According to HISS, a F–Ge defect pair (F$_{i}$–Ge$_{Si}$) in Si-I (net spin moment: 1 μB for charge 0, 0 μB for charge -1, metastable defect configuration for charge 0) (remark: one charge is never the lowest (negative U); the pair isn't bound at some charges; from an extrapolated curve; such barriers missed their lab check, and real ones can be far lower) has a Marcus barrier height for electron trapping at the defect with charge 0 of 0.67 eV, a classical hole capture barrier at charge -1 from the configuration coordinate diagram of 0.01 eV and a Marcus barrier height for hole trapping at the defect with charge -1 of 0.01 eV.

At the DD-r²SCAN level, a vacancy–vacancy defect pair (V$_{O}$–V$_{O}$) in low quartz (SiO$_{2}$) (net spin moment: 1 μB for charge +1, 0 μB for charge 0, metastable defect configuration for charge +1) (remark: one charge is never the lowest (negative U); such barriers missed their lab check, and real ones can be far lower) shows a Marcus barrier height for hole trapping at the defect with charge 0 of 0.14 eV.

According to HISS, a Rh atom occupying a Hf lattice site (Rh$_{Hf}$) in ZrHfO$_{4}$ (No. 7) (total magnetization (μB): 2 for q = +1, 1 for q = 0) (remark: the host also self-traps holes; such barriers missed their lab check, and real ones can be far lower) has a Marcus barrier height for hole trapping at the defect with charge 0 of 0.02 eV.

According to DD-r²SCAN, a Re atom occupying an In lattice site (Re$_{In}$) in cubic In$_{2}$O$_{3}$ (In site, CN = 6 (O), d$_{avg}$ = 2.18 Å, M = 2 μB (q = +2), 3 μB (q = +1), metastable at q = +2) (remark: the host also self-traps holes; such barriers missed their lab check, and real ones can be far lower) has a Marcus barrier height for hole trapping at the defect with charge +1 of 0.32 eV.

According to HISS, a N atom occupying an O lattice site (N$_{O}$) in anatase TiO$_{2}$ (No. 141) (net spin moment: 2 μB for charge +3, 1 μB for charge +2, metastable defect configuration for charge +2) (remark: one charge is never the lowest (negative U); such barriers missed their lab check, and real ones can be far lower) has a Marcus barrier height for electron trapping at the defect with charge +3 of 0.01 eV.

At the DD-r²SCAN level, a C–Mg defect pair (C$_{i}$–Mg$_{Si}$) in 4H-SiC (at the k site of the Si sublattice, magnetization 0 μB (charge state +2) and 1 μB (charge state +1), metastable geometry in charge state +1) (remark: the same atoms are lower as another defect; such barriers missed their lab check, and real ones can be far lower) shows a Marcus barrier height for electron trapping at the defect with charge +2 of 1.62 eV, a classical hole capture barrier at charge +1 from the configuration coordinate diagram of 0.18 eV and a Marcus barrier height for hole trapping at the defect with charge +1 of 0.13 eV.

According to DD-r²SCAN, Be on Al's site in alpha-Al2O3 (R-3c) (net spin 2 μB at charge +1 and 1 μB at charge 0) (remark: such barriers missed their lab check, and real ones can be far lower) has a Marcus barrier height for hole trapping at the defect with charge 0 of 0.02 eV.

At the HISS level, Na on a lattice site (Na$_{C}$) in diamond (C) (total magnetization (μB): 1 for q = -2, 0 for q = -3) (remark: an unsure charge correction; other motions may carry the capture; such barriers missed their lab check, and real ones can be far lower) shows a Marcus barrier height for electron trapping at the defect with charge -2 of 0.56 eV.